Task: estimate the PBE result for GaAl3O6 (Pc).
Answer: bulk modulus B 222 GPa

Task: estimate the r2SCAN result for LaCuBi2 (P4/nmm).
Answer: bulk modulus B 62 GPa

Task: estimate the r2SCAN result for Pb2MnTiO6 (I4mm).
Answer: bulk modulus B 102 GPa

Q: What does r2SCAN give for Ir2S3 (Pbcn) (treated as non-magnetic)?
A: The bulk modulus B is 191 GPa.

Q: What does r2SCAN give for L21 Co2ZnGe?
A: The bulk modulus B is 187 GPa.

Q: What does PBE give for HgMnO3 (R-3c)?
A: The bulk modulus B is 179 GPa.

Experimentally, CaCO3 (R-3c) has a bulk modulus of 69 GPa (calcite, 298 K).
Q: What does PBE give for calcite CaCO3?
A: The bulk modulus B is 74 GPa.

Q: What does r2SCAN give for ZrPd4Cd3 (Im-3m)?
A: The bulk modulus B is 135 GPa.

Task: estimate the r2SCAN result for Li2PtIn (F-43m).
Answer: bulk modulus B 81 GPa

Task: estimate the r2SCAN result for Zr2Rh (I4/mcm).
Answer: bulk modulus B 121 GPa

Task: estimate the r²SCAN+rVV10 result for BaPdF6 (R-3m).
Answer: bulk modulus B 63 GPa

Task: estimate the PBE result for Mg5PdO4 (R-3m).
Answer: bulk modulus B 128 GPa